Mg2AlTi9N12 in R3m, rhombohedral | r2SCAN | rigidity modulus: 170 GPa | elastic modulus (E): 417 GPa
BeGaAsTe in P3m1, trigonal | r2SCAN+rVV10 (remark: without LO-TO splitting) | highest Γ-point phonon frequency: 545 cm-1
Ni3Pt3Rh4Ir2O18 in P3 | r2SCAN+U | formation energy per atom: -0.9 eV atom⁻¹
(102) CsIn2SbAs surface in Pnma, orthorhombic | r2SCAN+rVV10 | work function: 3.1 eV
Hf3TaN4 in Pm-3m, cubic | r2SCAN | formation energy per atom: -1.6 eV atom⁻¹
GaAl2BO6 in Pna21, orthorhombic | r2SCAN | average volume per atom: 9 Å³/atom
Ta3Ru in Fm-3m, cubic | r2SCAN, with independent particles | film extinction coefficient at 193 nm: 2.86 | real part of the film's complex refractive index at 193 nm: 1.62 | thickness for OD 3 at 193 nm: 37 nm
LaCuSi3 in I4mm | PBEsol | rigidity modulus: 49 GPa | elastic modulus (E): 127 GPa
Zr2Te3 in P63/mmc | vdW-DF-cx | average volume per atom: 26 Å³/atom
3R-molybdenum disulphide in R3m, rhombohedral, temperature: 300 | Boltzmann equation in r2SCAN+D4 | directionally averaged lattice thermal conductivity κL at 300 K from the r2SCAN phonon BTE: 68.54 W/mK | lowest directional κL at 300 K (r2SCAN+vdW): 2.67 W/mK | lattice thermal conductivity anisotropy ratio κ_max/κ_min at 300 K (BTE, r2SCAN): 37.96 | average frequency-normalised phonon broadening at 300 K from r2SCAN including dispersion interactions: 0.2 % | wave-like tunneling fraction of the lattice thermal conductivity at 300 K from the Boltzmann transport equation with r2SCAN: 0.04 %; vs experiment: MoS2 (P63/mmc): thermal conductivity 52 W/(m K) (298 K, few-layer)
cinnabar (mercury sulfide) | r2SCAN | formation energy per atom: -0.2 eV atom⁻¹; vs experiment: formation enthalpy -13.9 kcal/mol (cinnabar, red form)
tau-manganese aluminum in P4/mmm, tetragonal | r2SCAN | formation energy per atom: -0.3 eV atom⁻¹; vs experiment: MnAl (phase not stated): formation enthalpy -0.225 eV/atom
DyScZn2Ga2 in P3m1, trigonal | PBEsol | formation energy per atom: -0.6 eV atom⁻¹
Mg2GaAlO5 in Ima2, orthorhombic | r2SCAN | average volume per atom: 10 Å³/atom
NiPd2Sn4 in R-3m | r2SCAN | B0: 106 GPa
Ag2BaSiTe4 in I-42m, temperature: 300 | Boltzmann equation in PET-MAD, on a structure that the potential relaxed and DFT didn't | average phonon broadening relative to mode frequency at 300 K from the BTE with a machine-learning force field: 8.60 %
InAlO3 in R3c, rhombohedral, carriers: electrons | PBEsol, with HSE06's band energies | percentage of n-type resistivity due to acoustic-phonon scattering, rounded to the nearest 5%: 15 % | m*_DOS (electrons, HSE06 bands): 0.32 m_0
YZnO2F in R3m, rhombohedral | evGW0 | calculated bandgap energy: 6.2 eV
BiSbTe4 in Cm, monoclinic, temperature: 600, bands: hse06, carriers: electrons, doping: 19 | strained cells' levels (r2SCAN, without spin-orbit coupling) | electron deformation potential: 2.3 eV
AgTaTe2 in P63mc | r2SCAN+rVV10 | magnetic moment per atom: 0.0 Bohr magnetons per atom
RbKSi6As6 in Pmc21, orthorhombic | HSE06 | calculated smallest direct gap: 2.02 eV
delafossite copper indium oxide, carriers: electrons | full matrix elements in PBEsol, on HSE06's bands | μn computed using full matrix elements: 190 cm2/V·s
Cd2FeNbO6 in R3 | r2SCAN+U | rigidity modulus: 72 GPa | elastic modulus (E): 187 GPa
LaSi2 in P6/mmm, (11-22) surface | r2SCAN | surface energy γ: 0.8 J/m²